Computed values

r2SCAN+rVV10 run on unsupported 8-cation-layer (011) slab cleaved from ferroelectric o-Hf₀.₅Zr₀.₅O₂ (Pca21), slab with 3 additional O per side in a 37 Å² cell forming surface peroxide, c as the polar axis, Hf planes alternating with Zr planes (remark: not checked against measurements; the bare film is only metastable) finished: ionisation energy minus that of the adsorbate-free film (taken from the bulk valence band edge, mean of both sides) = 2.11 eV
HSE06 on r2SCAN+rVV10 geometries run on a free-standing (100) film of 6 cation layers cut from polar orthorhombic (Pca21) HfO2, polar axis c, with 2 H2O taken up on each face per 25 Å² cell (remark: not checked against measurements; the bare film is only metastable; sensitive to the arrangement of H) finished: ionisation energy minus that of the adsorbate-free film (taken from the bulk valence band edge, mean of both sides) = -1.82 eV
one-shot HSE06 on r2SCAN+rVV10 orbitals and geometries run on a free-standing (100) film of 6 cation layers cut from cubic (fluorite, Fm-3m) CeO2, with 1 HF taken up on each face per 29 Å² cell (remark: not checked against measurements; sensitive to the arrangement of H) finished: ionisation energy minus that of the adsorbate-free film (taken from the bulk valence band edge, mean of both sides) = 0.04 eV